1. VZrHfN<sub>3</sub> [P-3m1], P-3m1 configuration, 0% heteroatomic pairs: DFT-LDA density of electronic states g(E) within roughly 0.4 eV on either side of the Fermi level 0.508 states/eV per atom